DFT results

The reaction Hf(MeCp)2Me2 → C14H19Hf* + H* (by C-H scission, with the H going to the surface's N; Hf(MeCp)2Me2 = dimethylbis(methylcyclopentadienyl)hafnium) on bare TiN(100) surface (1.78 nm² cell, gas at 10 Pa) was studied in transition-state theory on r2SCAN+rVV10 (remark: this method missed its lab check on sticking probabilities; the product can fall back, so it assumes a further step that takes 1 s; with estimated vibrations), where its log10(net TOF / s⁻¹) at 150 °C, without competing reactions equals -12.5, its log10(net TOF / s⁻¹) at 250 °C, without competing reactions equals -13.0, its log10(net TOF / s⁻¹) at 350 °C, without competing reactions equals -13.4 and its log10(net TOF / s⁻¹) at 450 °C, without competing reactions equals -13.7.
The reaction [C6H4FN]H* + Hf(NMe2)4 → [C6H4FN]Hf(NMe2)3* + HNMe2 (Hf(NMe2)4 = tetrakis(dimethylamido)hafnium) at a full inhibitor layer of FC6H4NH2 (bound by FC6H4NH2 + OH* → C6H5NF* + H2O; 3.3 per nm²) on a-HfO2 with a surface OH coverage of 6.7 per nm² (1.19 nm² cell, gas at 10 Pa) was studied in transition-state theory on optB88-vdW//r2SCAN+rVV10 (remark: not checked against measurements; an unconfirmed saddle; one patch of a glass that a learned potential made; other bonds change too; with estimated vibrations), where its log10(net TOF / s⁻¹) at 150 °C, without competing reactions equals -9.2, its log10(net TOF / s⁻¹) at 250 °C, without competing reactions equals -8.8 and its log10(net TOF / s⁻¹) at 350 °C, without competing reactions equals -8.6.
Tricarbonyl(trimethylenemethane)ruthenium adsorbed on a full inhibitor layer of (dimethylamino)dimethyl(octyl)silane (bound by SiMe2(nOct)(NMe2) + H* → SiC10H23* + C2H7N; 2.8 per nm²) on a-SiO2 with a surface OH coverage of 4.1 per nm² (1.45 nm² cell) was studied in ωB97M-V//r2SCAN+rVV10 (remark: not checked against measurements; one patch of a glass that a learned potential made; the slab has a lower form), where its E_ads of the molecule (negative = bound) equals -0.86 eV.
Within transition-state theory on rev-vdW-DF2//r2SCAN+rVV10, the reaction AlEt3 → C6H14Al* + H* (by C-H scission; AlEt3 = triethylaluminium) at a full inhibitor layer of butanethiol (bound by BuSH → C4H9S* + ½ H2; 6.1 per nm²) on bare W(110) (1.48 nm² cell, gas at 10 Pa) (remark: not checked against measurements; from a constrained structure, not a true saddle; the final products' energy is unknown; with estimated vibrations) is found to have a log10(net TOF / s⁻¹) at 150 °C, without competing reactions of -43.8, a log10(net TOF / s⁻¹) at 250 °C, without competing reactions of -36.1 and a log10(net TOF / s⁻¹) at 350 °C, without competing reactions of -30.8.